Computed values

- Q³ α-cristobalite SiO2(101) surface (4.9 SiOH nm⁻²), band of the bend of OH bonded to Si (mixed with the bend of OH bonded to B; one mode per cell) at the reacting site after the step B-O-H* + Hf(NMe2)4 → B-O-Hf(NMe2)3* + HNMe2 (earlier: BCl3 binds at O-H and loses Cl as HCl, then H2O replaces the grafted group's Cl with OH, releasing HCl (twice)), simulation cell of 1.6 nm²: rev-vdW-DF2 (remark: not checked against measurements; the product may have lower forms) infrared band strength per cell for out-of-plane polarisation 79 km/mol